Calculated properties

## hexagonal AuCu5 [P-62m, hexagonal]
PBEsol results
e-ph resistivity at room temperature (I ∥ ab): 3.058 μΩ·cm
e-ph resistivity at room temperature (I ∥ c): 2.939 μΩ·cm
electron-phonon coupling strength λ: 0.177
conduction-electron mean free path at room temperature: 26.93 nm

## hexagonal MoP [P-6m2, hexagonal], under biaxial strain of +1.5% in the (0001) plane
r2SCAN results
e-ph resistivity at room temperature (I ∥ ab): 13.49 μΩ·cm
e-ph resistivity at room temperature (I ∥ c): 9.852 μΩ·cm
electron-phonon coupling strength λ: 0.283
conduction-electron mean free path at room temperature: 9.818 nm

## hexagonal Ta4ZrVN6 [P-6, hexagonal], lattice parameters set to Ta4NbVN6 values
PBEsol results
e-ph resistivity at room temperature (I ∥ ab): 20.28 μΩ·cm
e-ph resistivity at room temperature (I ∥ c): 16.51 μΩ·cm
electron-phonon coupling strength λ: 0.224
conduction-electron mean free path at room temperature: 15.70 nm

## CuSn2Sb [R-3m], on the lattice of AuSn2Sb
PBEsol results
e-ph resistivity at room temperature (I ∥ ab): 29.23 μΩ·cm
e-ph resistivity at room temperature (I ∥ c): 21.05 μΩ·cm
electron-phonon coupling strength λ: 1.332
conduction-electron mean free path at room temperature: 3.968 nm

## SrMoIr [P4/nmm]
r2SCAN results
e-ph resistivity at room temperature (I ∥ ab): 23.73 μΩ·cm
e-ph resistivity at room temperature (I ∥ c): 167.5 μΩ·cm
electron-phonon coupling strength λ: 0.437
conduction-electron mean free path at room temperature: 5.562 nm

## trigonal HfZr2VN4 [P3m1, trigonal]
r2SCAN results
e-ph resistivity at room temperature (I ∥ ab): 134.6 μΩ·cm
e-ph resistivity at room temperature (I ∥ c): 67.02 μΩ·cm
electron-phonon coupling strength λ: 1.050
conduction-electron mean free path at room temperature: 1.726 nm

## tetragonal BaLaZr2O5 [P4/mmm, tetragonal]
r2SCAN results
e-ph resistivity at room temperature (I ∥ ab): 77.68 μΩ·cm
e-ph resistivity at room temperature (I ∥ c): 383.3 μΩ·cm
electron-phonon coupling strength λ: 0.566
conduction-electron mean free path at room temperature: 3.606 nm

## C40 TaSi2 [P6422]
PBEsol results
e-ph resistivity at room temperature (I ∥ ab): 40.33 μΩ·cm
e-ph resistivity at room temperature (I ∥ c): 22.53 μΩ·cm
electron-phonon coupling strength λ: 0.382
conduction-electron mean free path at room temperature: 7.609 nm
measured: resistivity = 40.1 μΩ cm (CrSi2 type, single crystal, in the basal plane, 298 K), resistivity = 20.2 μΩ cm (CrSi2 type, single crystal, along c, 298 K)

## YCdSi [P-62m], on the lattice of YAgSi
r2SCAN results
e-ph resistivity at room temperature (I ∥ ab): 90.15 μΩ·cm
e-ph resistivity at room temperature (I ∥ c): 80.52 μΩ·cm
electron-phonon coupling strength λ: 0.807
conduction-electron mean free path at room temperature: 2.424 nm

## tetragonal Sc2O [I4_1/amd, tetragonal]
PBEsol results
e-ph resistivity at room temperature (I ∥ ab): 60.73 μΩ·cm
e-ph resistivity at room temperature (I ∥ c): 45.99 μΩ·cm
electron-phonon coupling strength λ: 0.370
conduction-electron mean free path at room temperature: 3.250 nm

## tetragonal HfTi2Al4 [I4/mmm, tetragonal]
r2SCAN results
e-ph resistivity at room temperature (I ∥ ab): 39.00 μΩ·cm
e-ph resistivity at room temperature (I ∥ c): 20.25 μΩ·cm
electron-phonon coupling strength λ: 0.398
conduction-electron mean free path at room temperature: 4.752 nm

## tetragonal CaAg2Ge2 [I4/mmm, tetragonal]
r2SCAN results
e-ph resistivity at room temperature (I ∥ ab): 14.39 μΩ·cm
e-ph resistivity at room temperature (I ∥ c): 8.462 μΩ·cm
electron-phonon coupling strength λ: 0.301
conduction-electron mean free path at room temperature: 13.83 nm

## tetragonal WMo2 [P4/mmm, tetragonal]
r2SCAN results
e-ph resistivity at room temperature (I ∥ ab): 6.363 μΩ·cm
e-ph resistivity at room temperature (I ∥ c): 6.628 μΩ·cm
electron-phonon coupling strength λ: 0.370
conduction-electron mean free path at room temperature: 12.96 nm

## rhombohedral LaYSeP [R3m, rhombohedral]
r2SCAN results
e-ph resistivity at room temperature (I ∥ ab): 18.79 μΩ·cm
e-ph resistivity at room temperature (I ∥ c): 24.36 μΩ·cm
electron-phonon coupling strength λ: 0.272
conduction-electron mean free path at room temperature: 9.766 nm

## tetragonal SrPdAuAg [I-4m2, tetragonal], lattice parameters set to CaPdAuAg values
PBEsol results
e-ph resistivity at room temperature (I ∥ ab): 7.030 μΩ·cm
e-ph resistivity at room temperature (I ∥ c): 6.699 μΩ·cm
electron-phonon coupling strength λ: 0.146
conduction-electron mean free path at room temperature: 25.37 nm

## rhombohedral Sc2SeTe [R3m, rhombohedral]
r2SCAN results
e-ph resistivity at room temperature (I ∥ ab): 70.51 μΩ·cm
e-ph resistivity at room temperature (I ∥ c): 116.5 μΩ·cm
electron-phonon coupling strength λ: 0.412
conduction-electron mean free path at room temperature: 3.360 nm